Calculated properties

sX-LDA run on RhSbS in P2₁3, No. 198, (001) slab, 9.0 Å film finished: ionisation energy = 5.3 eV
HISS run on Mg2BN2Br, (010) film, about 10 Å thick, with Al for the outermost B finished: ionisation energy = 6.1 eV
GGA-PBEsol run on KCuO₂ (potassium cuprate(III)), film with its surfaces parallel to the (100) planes, about 9 Å thick finished: ionisation energy = 3.7 eV
optB86b-vdW run on Pb₃SSeTe in C2/m, No. 12, (100) slab, 13.0 Å film finished: ionisation energy = 4.6 eV
MGGAC run on InCl₃ (indium(III) chloride), two-dimensional (2D) nanosheet finished: ionisation energy = 9.0 eV
r²SCAN run on PtCaH₄ in Immm, No. 71, (100) slab, 5.8 Å film finished: ionisation energy = 5.0 eV
WC run on TeAsCl, neutral tellurium monovacancy (V_Te) in a sheet, 36-atom cell (remark: doubtful) finished: ionisation energy = 5.9 eV
BLYP run on B4CO4, (110) film, about 12 Å thick (on the ordered crystal's own axes), with Se for the outermost O finished: ionisation energy = 5.0 eV
r2SCAN+D3(BJ) run on TiP₂O₆F₂ in P3̄m1, No. 164, two-dimensional (2D) nanosheet, 3 layers finished: ionisation energy = 8.2 eV
GGA-PBEsol run on GaNi₂Zr₂Sb in I4̄2d, No. 122, (110) slab, 4.2 Å film finished: ionisation energy = 3.9 eV
WC run on ordered AlTe₀.₅Se₀.₅, two-dimensional (2D) nanosheet finished: ionisation energy = 5.3 eV
r2SCAN+D3(BJ) run on Ca₂GeS₄ in Fddd, No. 70, (001) slab, 11.3 Å film finished: ionisation energy = 6.4 eV
HISS+SOC run on ordered AlP₀.₈Sb₀.₂ in I4̄, No. 82, (100) slab, 8.8 Å film finished: ionisation energy = 5.1 eV
r²SCAN run on CuCsS in Cmcm, No. 63, (100) slab, 10.5 Å film finished: ionisation energy = 2.0 eV
rVV10 run on AlInS₃ in C2/m, No. 12, two-dimensional (2D) nanosheet, 1 layer finished: ionisation energy = 6.9 eV
LDA run on InGaN2, (100) film, about 8 Å thick ({11-20} on the underlying hexagonal axes), with Al for the outermost In finished: ionisation energy = 5.8 eV
r²SCAN run on MgCaSi₂P₄ in I4̄, No. 82, (100) slab, 6.3 Å film finished: ionisation energy = 5.6 eV
HSE12 run on NiSn₂F₆, two-dimensional (2D) nanosheet finished: ionisation energy = 8.0 eV
MGGAC run on Ba2Ta2O7 in C2/m, (110) surface, 18.6 Å film finished: ionisation energy = 6.5 eV
HSE run on RuBa₂NaO₆ in Fm3̄m, No. 225, (110) slab, 11.6 Å film finished: ionisation energy = 5.8 eV
HSE run on KYO2 in P63/mmc, (11-20) surface, 3.4 Å film finished: ionisation energy = 4.8 eV
TASK run on Hf3Zr2S4Se6, sheet finished: ionisation energy = 6.3 eV
HSE06+D3(BJ) run on Re₂Mo₃S₁₀ in Cm, No. 8, two-dimensional (2D) nanosheet, 1 layer finished: ionisation energy = 4.8 eV
LDA run on ordered In₀.₆Ga₀.₄As in C2, No. 5, (100) slab, 9.4 Å film (remark: doubtful: the cells may differ in a second way, such as a distortion that only some of them made, so their differences needn't come from the stated change) finished: ionisation energy = 5.0 eV
GGA-PBEsol run on VRb₂F₂Cl₄ in C2/m, No. 12, (110) slab, 22.4 Å film finished: ionisation energy = 5.5 eV
GGA-PBEsol run on PtHfS₃Se, substitutional phosphorus on the selenium site (P_Se) in a sheet, 25% P (remark: doubtful) finished: ionisation energy = 6.0 eV
HSE run on Ge4SSe2Te in Pm, sheet, 2 layers (remark: doubtful) finished: ionisation energy = 4.9 eV
HISS run on Sn3GeS4Se4, neutral Se vacancy (site 1 of 4) in a sheet, 36-atom cell finished: ionisation energy = 6.4 eV
PBEsol+D3(BJ) run on KCN (potassium cyanide) in Pmmn, No. 59, (001) slab, 21.1 Å film finished: ionisation energy = 6.4 eV
rev-vdW-DF2 run on GeSbTe in Pnna, No. 52, two-dimensional (2D) nanosheet, 1 layer finished: ionisation energy = 5.0 eV
GGA-PBEsol run on Zn₃S₂Se in P31m, No. 157, (101̄0) slab, 17.3 Å film finished: ionisation energy = 5.9 eV
HSE06@PBE run on AlGa₂PAs₂ in Imm2, No. 44, (010) slab, 4.0 Å film finished: ionisation energy = 5.8 eV